[transition-state theory on r2SCAN+rVV10] clean Ru(0001), reaction Ti(NMe2)4 → C8H23N4Ti* + H* (by C-H scission; Ti(NMe2)4 = tetrakis(dimethylamido)titanium) at a full inhibitor layer of (dimethylamino)trimethylsilane (bound by SiMe3(NMe2) → SiC5H14N* + ½ H2; 1.9 per nm²), less one molecule per cell,, lateral cell area 1.57 nm², under 10 Pa of gas (remark: not checked against measurements; an unconfirmed saddle; the inhibitors move aside, over an unknown barrier; with estimated vibrations): log10 of the net rate per site in s⁻¹ at 150 °C, ignoring competing reactions = 4.2, log10 of the net rate per site in s⁻¹ at 250 °C, ignoring competing reactions = 4.2, log10 of the net rate per site in s⁻¹ at 350 °C, ignoring competing reactions = 4.1
[r2SCAN meta-GGA] vacancy-compensated Al-doped Pca2₁ Hf0.5Zr0.5O2, Al on 6.25% of cation sites and vacancies on 1.56% of O sites, (001) epitaxial film, -2% biaxial strain, alloy modeled by one Hf15Zr15Al2O63 SQS, polarization reversal of 32 formula units along the lowest path found without constraints (remark: not checked against measurements): ΔE_sw (switching barrier) = 31.4 meV per formula unit
[ωB97X-D3(BJ)] gaseous Ta(CF3)Cl4⁻, doublet, anion of: tetrachloro(trifluoromethyl)tantalum: Ta partial atomic charge (Hirshfeld) = 0.42 e, Hirshfeld charge q(CF₃) = -0.45 e, minimum Hirshfeld charge on a single Cl atom = -0.35 e, maximum Hirshfeld atomic charge q_max(Cl) = -0.19 e, Hirshfeld N_α − N_β for the Ta atom = 0.78, Hirshfeld-integrated spin density ρ_s on the trifluoromethyl group = 0.04
[HISS] β-Si3N4 (space group #176), Y_Si, net magnetization 2 μB (q = +1), 1 μB (q = 0) (remark: it has rearranged away from the named sites; such barriers missed their lab check, and real ones can be far lower): hole capture barrier E_b (classical, CCD, initial charge state q = 0) = 0.01 eV, Marcus barrier height for hole trapping at the defect with charge 0 = 0.02 eV
[r2SCAN+rVV10] MeOH adsorbed on Ir(111), with a quarter layer of O in fcc hollows (2×2), molecular adsorbate, areal density 0.98 nm⁻² (remark: not checked against measurements): energy of adsorption, negative when adsorption is favorable = -1.07 eV
[HSE06 hybrid DFT] isolated Ti adatom on free-standing single-layer antimonene (β phase) (remark: not checked against measurements): formation energy of the neutral defect relative to hcp Ti = 1.27 eV
[r2SCAN+rVV10] Cu2O(100) with 5.6×10¹⁴ cm⁻² bridging OH (copper native oxide model), reaction TiCl4 → TiCl3* + Cl* (with one of the surface's OH pulled off it and onto the Ti, so that the unit has no bond to the surface), lateral cell area: 1.43 nm² (remark: this method missed its lab check on barriers; includes a rearrangement of the surface): activation energy E_a referenced to the adsorbed state = 0.06 eV
[transition-state theory on rev-vdW-DF2//r2SCAN+rVV10] clean Mo(110), reaction [C2H5O]* + Mo(PhEt)2 → [C2H5O]Mo(PhEt)* + PhEt (Mo(PhEt)2 = bis(ethylbenzene)molybdenum) at a full inhibitor layer of ethanol (bound by EtOH → C2H5O* + ½ H2; 5.9 per nm²), less one molecule per cell,, lateral cell area 1.54 nm², under 10 Pa of gas (remark: not checked against measurements; a structure isn't fully relaxed; from a constrained structure, not a true saddle; the reference layer relaxed to a lower form; the separated products may be too high; with estimated vibrations): log10 of the net rate per site in s⁻¹ at 150 °C, ignoring competing reactions = -25.4, log10 of the net rate per site in s⁻¹ at 250 °C, ignoring competing reactions = -20.9, log10 of the net rate per site in s⁻¹ at 350 °C, ignoring competing reactions = -17.9